Fe4VZn (space group F-43m); r2SCAN meta-GGA; ωp 3.66 eV; root-mean-square Fermi velocity 4.44 ×10⁵ m/s; ρ·λ 17.9 ×10⁻¹⁶ Ω m²; spin polarization of the current 58 %
Nd3Ni6Si2 (space group Im-3m); r2SCAN meta-GGA; nearest-neighbour bond length d(Ni–Si) 2.44 angstrom; nearest-neighbour bond length d(Nd–Ni) 2.86 angstrom
LaN3V (space group P1); r2SCAN meta-GGA; slope of Eg versus pressure 23.3 meV/GPa; computed band-gap deformation potential dE_g/d ln V -2.71 eV; bulk modulus of elasticity 116 GPa
B2BaO6Te (space group R-3); r2SCAN meta-GGA; modulus of the boron nuclear quadrupole coupling e²Qq/h 2.55 MHz; highest NQR transition frequency for B 1.27 MHz; tellurium electric field gradient (Vzz) 4.46 ×10²¹ V/m²; η of the EFG at Te 0.00; oxygen electric field gradient (Vzz) 7.31 ×10²¹ V/m²; η of the EFG at O 1
Br7ClMn3 (space group P3m1); r2SCAN+U+rVV10; nearest-neighbour bond length d(Mn–Cl) 2.56 angstrom; nearest-neighbour bond length d(Mn–Br) 2.57 angstrom
IrSbSc (space group F-43m); r2SCAN meta-GGA; interband ε2 at 0.5 eV 22; interband ε2 at 0.75 eV 14; interband ε2 at 1 eV 4.7; interband ε2 at 1.25 eV 2.3; interband ε2 at 1.5 eV 1.7; interband ε2 at 2 eV 2.1
BiHgKSe3 (space group P21/m); r2SCAN+rVV10; occupied Hg 5d band centre relative to the VBM -6.38 eV; occupation n_4p per Se atom 4.8; occupied Se 4p band centre relative to the VBM -1.65 eV
Pd8SSn2 (space group Immm); r2SCAN meta-GGA; nearest-neighbour bond length d(Pd–S) 2.30 angstrom; nearest-neighbour spacing d(Pd–Pd) 2.76 angstrom; nearest-neighbour bond length d(Pd–Sn) 2.76 angstrom
PdPt4 (space group Immm); r2SCAN meta-GGA; resistivity × MFP, worst axis 6.07 ×10⁻¹⁶ Ω m²; spin polarization of the current -1 %
Ag2AsBaSn (space group I4mm); r2SCAN+rVV10; nearest-neighbour bond length d(Sn–As) 2.68 angstrom; nearest-neighbour bond length d(Ag–Sn) 2.76 angstrom; nearest-neighbour bond length d(Ba–As) 3.51 angstrom
Mn3NiRh12 (space group P4/mmm); r2SCAN meta-GGA; orbital-resolved DOS at EF for Mn 3d (eV⁻¹ per Mn atom) 0.57; orbital-resolved DOS at EF for Ni 3d (eV⁻¹ per Ni atom) 0.93; orbital-resolved DOS at EF for Rh 4d (eV⁻¹ per Rh atom) 1.14
Cu3Li4MnO16P4 (space group Pm); r2SCAN+U; magnetic polarization J 0.082 T
Ba6NiAg2 (space group P21/c); r2SCAN meta-GGA; mean net atomic charge of Ba from Bader analysis 0.79 e; mean net atomic charge of Ni from Bader analysis -1.57 e; mean net atomic charge of Ag from Bader analysis -1.59 e
Ag2F7Ti (space group C2/c); r2SCAN shifted to the HSE06 gap; index of refraction at 4° to the a-axis for a wavelength of 589 nm 0.50; principal refractive index at 589 nm (axis nearly normal to the ab plane) 1.75; b-axis refractive index at 589 nm 1.76
Cs4F12Hg3Na (space group Im-3m); r2SCAN meta-GGA; total spin moment (SOC included) 0.93 μB per formula unit
BaCl5CsLi2 (space group P4/mmm); r2SCAN+rVV10; cesium electric field gradient (Vzz) 4.82 ×10²¹ V/m²; η of the EFG at Cs 0.00; modulus of the cesium nuclear quadrupole coupling e²Qq/h 0.400 MHz; highest NQR transition frequency for Cs 0.086 MHz; lithium electric field gradient (Vzz) 0.007 ×10²¹ V/m²; η of the EFG at Li 0.00
Cu2Ge2Ho (space group I4/mmm); r2SCAN meta-GGA; occupation n_4p per Ge atom 3.3; centre of gravity of the occupied Ge 4p states with respect to the Fermi energy -3.70 eV
Po4Ra3Sr (space group Cmmm); r2SCAN+rVV10; effective hole mass parallel to b 0.65 mₑ; hole effective mass along [001] 0.67 mₑ; a-axis hole mass mh,a 0.69 mₑ
F6KReTl (space group P-31c); r2SCAN meta-GGA; on-site magnetic moment m_Re 1.48 μB; on-site magnetic moment m_F 0.07 μB
BaSm2Te4 (space group Pnma); r2SCAN+rVV10; occupied Te 5p band centre relative to the VBM -1.91 eV
Ni3Pd3Pt2 (space group Immm); r2SCAN meta-GGA; atomic volume 14 Å^3/atom
La3RhTe2 (space group I4/mmm); r2SCAN+rVV10; rhodium electric field gradient (Vzz) 25.4 ×10²¹ V/m²; η of the EFG at Rh 0.00; tellurium electric field gradient (Vzz) -3.15 ×10²¹ V/m²; η of the EFG at Te 0.00
AuAsSe (space group P1); r2SCAN meta-GGA; mean net atomic charge of Au from Bader analysis -0.10 e; mean net atomic charge of As from Bader analysis 0.34 e; mean net atomic charge of Se from Bader analysis -0.24 e
S8TiV4 (space group P63/mmc); r2SCAN meta-GGA; shear elastic modulus 60.5 GPa; Young's modulus 140 GPa; Poisson ratio 0.16; density ρ 3.90 g/cm³; bulk modulus of elasticity 67.5 GPa; universal anisotropy index (5G_V/GR + KV/KR − 6) 0.16